First-principles data

[r²SCAN] Sr4Al6O12Se (I-43m), calculated at 300 K: median phonon MFP for thermal transport = 2.6 nm, median group velocity vg of the heat carriers = 2.6 km/s, thermal-conductivity-weighted median phonon lifetime = 1.2 ps
[r²SCAN] cesium cadmium nitrite (R3): max. longitudinal piezo coefficient e = 0.10 C/m², piezoelectric coefficient d33 maximized over crystal orientation = 3.5 pC/N, maximum piezoelectric strain constant in shear = 6.9 pC/N, abs(dh) = 0.9 pC/N, maximum g33 over all directions = 61.5 mV m/N, square of the maximum thickness-mode electromechanical coupling factor = 0.3 %
[r²SCAN+rVV10] SrZnSb (C2/m), at 600 K: ω at 50% κph accumulation = 38 1/cm, ω at 90% κph accumulation = 93 1/cm
[r²SCAN+U] chromium(III) arsenate (Imma): vib. free energy (50 K) = 81 meV per atom, vib. free energy (100 K) = 80 meV per atom, vib. free energy (200 K) = 73 meV per atom, vib. free energy (298 K) = 60 meV per atom, vib. free energy (600 K) = -13 meV per atom, vib. free energy (1000 K) = -164 meV per atom